Task: estimate the DFT-r2SCAN result for orthorhombic BeZnSi$_{2}$P$_{4}$ (Aem2, #39).
Answer: energy relative to the I-4 ordering 42.01 meV/atom

Task: estimate the DFT-HSE06 result for NaAgTa2N4 (C2) (C2 order).
Answer: energy relative to the I-4 ordering 2.071 meV/atom

Task: estimate the DFT (LDA) result for Mg₄SeSTe₂ (P1) (remark: doubtful: it includes the strain energy of another functional's geometry).
Answer: energy relative to the I-4 ordering 13.69 meV/atom

Q: What does N12 give for orthorhombic Cu$_{2}$SnSiP$_{4}$ (Fmm2, #42) (remark: doubtful: it includes the strain energy of another functional's geometry)?
A: The energy relative to the I-4 ordering is -9.956 meV/atom.

Q: What does N12-SX give for orthorhombic MgHgSi$_{2}$As$_{4}$ (Aem2, #39) (remark: doubtful: it includes the strain energy of another functional's geometry)?
A: The energy relative to the I-4 ordering is 45.10 meV/atom.

Task: estimate the DFT-HSE06 result for orthorhombic AgCuZnSnTe$_{4}$ (Ama2, #40) (remark: doubtful: it includes the strain energy of another functional's geometry).
Answer: energy relative to the I-4 ordering 34.54 meV/atom

Task: estimate the DFT-r2SCAN result for tetragonal BeZnGe$_{2}$N$_{4}$ (I-42m, #121).
Answer: energy relative to the I-4 ordering -3.178 meV/atom

Q: What does PET-OMAD-S (machine-learned potential) give for Hg2GeSiAs4 (Fmm2)?
A: The energy relative to the I-4 ordering is 57.69 meV/atom.

Task: estimate the CAM-B3LYP result for orthorhombic AgZnCdTlS$_{4}$ (Ama2, #40) (remark: doubtful: it includes the strain energy of another functional's geometry).
Answer: energy relative to the I-4 ordering 12.01 meV/atom

Q: What does DFT-HSE06 give for triclinic MgCdGe$_{2}$As$_{4}$ (P1, #1)?
A: The energy relative to the I-4 ordering is 0.425 meV/atom.

Task: estimate the DFT-HSE06 result for orthorhombic Ag$_{2}$ZnCl$_{4}$ (Fmm2, #42) (remark: doubtful: it includes the strain energy of another functional's geometry).
Answer: energy relative to the I-4 ordering -8.465 meV/atom

Q: What does rSCAN give for tetragonal BaAgPO$_{4}$ (P-42$_{1}$m, #113) (remark: doubtful: it includes the strain energy of another functional's geometry)?
A: The energy relative to the I-4 ordering is 63.19 meV/atom.

Q: What does optB88-vdW give for orthorhombic CuGaSiSe$_{4}$ (Aem2, #39) (remark: doubtful: it includes the strain energy of another functional's geometry)?
A: The energy relative to the I-4 ordering is 36.95 meV/atom.

Q: What does r²SCAN0 give for Li2InBS4 (Ama2) (remark: doubtful: it includes the strain energy of another functional's geometry)?
A: The energy relative to the I-4 ordering is 50.28 meV/atom.

Q: What does PBE0-1/3 give for orthorhombic MgAg$_{2}$SnTe$_{4}$ (Aem2, #39) (remark: doubtful: it includes the strain energy of another functional's geometry)?
A: The energy relative to the I-4 ordering is 8.130 meV/atom.

Q: What does SCAN give for tetragonal NaBaAgHfS$_{4}$ (P-42$_{1}$m, #113) (remark: doubtful: it includes the strain energy of another functional's geometry)?
A: The energy relative to the I-4 ordering is 7.359 meV/atom.

Q: What does r²SCAN-L give for orthorhombic Cd$_{4}$SeSPo$_{2}$ (Fmm2, #42) (remark: doubtful: it includes the strain energy of another functional's geometry)?
A: The energy relative to the I-4 ordering is 18.74 meV/atom.

Task: estimate the HSEsol result for tetragonal InGaAlTe$_{4}$ (P-4, #81) (P-4 order with 67% unlike pairs) (remark: doubtful: it includes the strain energy of another functional's geometry).
Answer: energy relative to the I-4 ordering 15.30 meV/atom

Task: estimate the DFT-HSE06 result for orthorhombic MgAl$_{2}$Se$_{4}$ (Aem2, #39).
Answer: energy relative to the I-4 ordering 20.16 meV/atom

Q: What does DFT-PBEsol give for triclinic SiGeS$_{4}$ (P1, #1)?
A: The energy relative to the I-4 ordering is 2.508 meV/atom.

Q: What does DFT (LDA) give for triclinic BeZnSiGeAs$_{4}$ (P1, #1) (remark: doubtful: it includes the strain energy of another functional's geometry)?
A: The energy relative to the I-4 ordering is -1.615 meV/atom.

Q: What does DFT-HSE06 give for orthorhombic MgBeSnPbP$_{4}$ (Aem2, #39) (remark: doubtful: it includes the strain energy of another functional's geometry)?
A: The energy relative to the I-4 ordering is 24.45 meV/atom.

Q: What does DFT-PBEsol give for SnGe2C4Si (Ama2)?
A: The energy relative to the I-4 ordering is 24.14 meV/atom.

Q: What does BEEF-vdW give for Li2ZnGeS4 (Fmm2) (remark: doubtful: it includes the strain energy of another functional's geometry)?
A: The energy relative to the I-4 ordering is 13.57 meV/atom.

Q: What does DFT-r2SCAN give for orthorhombic Ag$_{4}$Cl$_{2}$IBr (Aem2, #39)?
A: The energy relative to the I-4 ordering is 0.452 meV/atom.

Task: estimate the MACE-MPA-0 (machine-learned potential) result for orthorhombic Ag$_{2}$CuAsS$_{4}$ (Fmm2, #42).
Answer: energy relative to the I-4 ordering 27.27 meV/atom

Task: estimate the revTPSS result for Cu2InBSe4 (Ama2) (remark: doubtful: it includes the strain energy of another functional's geometry).
Answer: energy relative to the I-4 ordering 34.44 meV/atom

Task: estimate the MS2 result for triclinic CuAgAl$_{2}$Te$_{4}$ (P1, #1) (remark: doubtful: it includes the strain energy of another functional's geometry).
Answer: energy relative to the I-4 ordering 49.49 meV/atom

Q: What does vdW-DF3-opt2 give for Ag2CuPS4 (Ama2) (remark: doubtful: it includes the strain energy of another functional's geometry)?
A: The energy relative to the I-4 ordering is 12.04 meV/atom.

Q: What does SCAN give for orthorhombic Cd$_{2}$SnSiAs$_{4}$ (Fmm2, #42) (remark: doubtful: it includes the strain energy of another functional's geometry)?
A: The energy relative to the I-4 ordering is 45.98 meV/atom.

Q: What does PBEsol+D3(BJ) give for MgCdSi2As4 (Aem2) (remark: doubtful: it includes the strain energy of another functional's geometry)?
A: The energy relative to the I-4 ordering is 49.15 meV/atom.

Q: What does PBE0 give for orthorhombic LiAgScAlSe$_{4}$ (Ama2, #40) (remark: doubtful: it includes the strain energy of another functional's geometry)?
A: The energy relative to the I-4 ordering is 78.60 meV/atom.